- monoclinic WAs2 [C2/m]: DFT-LDA DOS near EF (about ±0.4 eV) 0.413 states/eV per atom
- WMo4N5 [P-6m2]: HSE DOS near EF (about ±0.4 eV) 0.455 states/eV per atom
- cubic LaCu7O12 [Im-3], neutral antisite La on the Cu sublattice (4-fold site), supercell size: 40 atoms: BEEF-vdW DOS near EF (about ±0.4 eV) 0.436 states/eV per atom
- CaAgZn4 [F-43m], Zr substituting for Ca, 1 in 4: optPBE-vdW DOS near EF (about ±0.4 eV) 0.441 states/eV per atom
- tetragonal Ba2In7Al [P-4m2], neutral In vacancy (site 3 of 5), supercell size: 30 atoms: r²SCAN DOS near EF (about ±0.4 eV) 0.326 states/eV per atom
- rhombohedral BaSrRhGe [R3m], Mg atom occupying a Sr lattice site, 1/7 substitution: GGA-PBEsol DOS near EF (about ±0.4 eV) 0.891 states/eV per atom
- rhombohedral Y2Ir3Ga [R-3m]: r2SCAN+SOC DOS near EF (about ±0.4 eV) 0.660 states/eV per atom
- cubic Fe2Ir2O7 [Fd-3m]: r²SCAN (remark: not the ground state) DOS near EF (about ±0.4 eV) 0.482 states/eV per atom, spin polarization near the Fermi level 26.45 %, Voigt–Reuss–Hill shear modulus 81.41 GPa, Young's modulus E in the Hill approximation 216.8 GPa, elastic modulus C11 386.4 GPa, elastic modulus C12 128.7 GPa
- orthorhombic MgSc2In [Cmcm], Cd atom occupying an In lattice site, 1/12 substitution: DFT-LDA DOS near EF (about ±0.4 eV) 0.851 states/eV per atom
- rhombohedral YZr2Cu9 [R-3m], neutral Cu vacancy (site 1 of 3), supercell size: 36 atoms: HSE03 DOS near EF (about ±0.4 eV) 0.730 states/eV per atom
- hexagonal Ta4AuC2P [P-6m2], neutral antisite C on the Au sublattice, supercell size: 32 atoms: rSCAN DOS near EF (about ±0.4 eV) 0.324 states/eV per atom
- cubic NbCo4Ni [F-43m], neutral antisite Ni on the Co sublattice, supercell size: 24 atoms: HSE DOS near EF (about ±0.4 eV) 0.404 states/eV per atom, spin polarization near the Fermi level -31.51 %, total magnetization of the cell 26.61 μB, largest single-site spin moment (m_max) 2.148 μB
- orthorhombic YbCuSb [Cmc21], As atom occupying a Sb lattice site, 1/8 substitution: HSE (remark: doubtful: the cells may differ in a second way, such as a distortion that only some of them made, so their differences needn't come from the stated change) DOS near EF (about ±0.4 eV) 0.064 states/eV per atom
- trigonal ScZrSnC [P-3m1], neutral Sn vacancy, supercell size: 32 atoms: DFT-LDA DOS near EF (about ±0.4 eV) 0.427 states/eV per atom
- monoclinic MoAs2 [C2/m], Ca atom occupying a Mo lattice site, 1/12 substitution: r2SCAN+SOC DOS near EF (about ±0.4 eV) 0.365 states/eV per atom
- hexagonal Zr5Sn3P [P63/mcm], Pb atom occupying a Sn lattice site, 1/12 substitution: HSE DOS near EF (about ±0.4 eV) 0.407 states/eV per atom